First-principles data

compound, space group, system, method, remark, γ_surf [J m⁻²], measured
cubic ScN, -, "(001) slab, film 15.8 angstroms in thickness", PBE, -, 1.17, -
TaNbAs2, Imm2, "(010) surface, 6.9 Å film", PBEsol, -, 2.48, -
FePd, P6_3/mmc, "(10-10) slab, film 7.0 angstroms in thickness", MACE-MPA-0 (machine-learned potential), -, 1.51, -
IrTe2, C2/m, "(010) surface, 8.0 Å film", MACE-MPA-0 (machine-learned potential), -, 0.84, -
rock-salt TiC, Fm-3m, "(001) slab, film 13.0 angstroms in thickness", PBE, -, 1.61, TiC (Fm-3m): mean surface energy = 1.19 J/m² (face)
rutile HfO2, P42/mnm, "(100) surface, 9.7 Å film", MACE-MPA-0 (machine-learned potential), -, 1.12, -
rock-salt ScSb, -, "(110) slab, film 10.2 angstroms in thickness", LDA, -, 1.31, -
ordered Cs0.5Rb0.5CuO2, Amm2, "(010) slab, film 10.2 angstroms in thickness", rSCAN, doubtful: it includes the strain energy of another functional's geometry, 0.21, -
RuNi, P4/mmm, "(101) surface, 4.2 Å film", SevenNet-0 (machine-learned potential), -, 1.78, -
LiRh, P-6m2, "(11-20) slab, film 5.3 angstroms in thickness", MACE-MPA-0 (machine-learned potential), -, 1.52, -
NaTl-type LiCd, Fd-3m, "(111) slab, film 7.8 angstroms in thickness", PBEsol, doubtful: it includes the strain energy of another functional's geometry, 0.72, -
TaNbC2, P-6m2, "(11-20) surface, 4.5 Å film", PBE, -, 2.55, -
In6PN5, P31m, "(10-10) slab, film 16.4 angstroms in thickness", MACE-MPA-0 (machine-learned potential), -, 1.11, -
antifluorite K2O, Fm-3m, "(110) slab, film 11.2 angstroms in thickness", MACE-MPA-0 (machine-learned potential), -, 0.31, -
In2PAs, R3m, "(11-20) surface, 10.6 Å film", r2SCAN+D4, doubtful: it includes the strain energy of another functional's geometry, 0.73, -
YAuSn, P6_3mc, "(10-10) slab, film 16.3 angstroms in thickness", MACE-MPA-0 (machine-learned potential), -, 1.08, -
Zr4CAs4, I4/mmm, "(100) slab, film 7.0 angstroms in thickness", PBE, doubtful: it includes the strain energy of another functional's geometry, 0.62, -
Mg6SiGe2, Immm, "(001) slab, film 13.5 angstroms in thickness", r2SCAN, doubtful: it includes the strain energy of another functional's geometry, 0.89, -
hcp Re, P63/mmc, "(11-20) surface, 8.3 Å film", EAM (force field), -, 2.94, -
AgAuSSe, R3m, "(11-20) slab, film 4.0 angstroms in thickness", rSCAN, doubtful: it includes the strain energy of another functional's geometry, 0.13, -
B1 LiCl, -, "(110) slab, film 8.9 angstroms in thickness", r2SCAN, -, 0.40, -
Ta3Mo2, Fmmm, "(010) slab, film 9.2 angstroms in thickness", PBEsol, -, 2.75, -
CoAl6, Immm, "(010) slab, film 3.8 angstroms in thickness", r2SCAN, doubtful: it includes the strain energy of another functional's geometry, 1.22, -
Ti2N, I4_1/amd, "(001) slab, film 10.9 angstroms in thickness", LDA, -, 2.33, -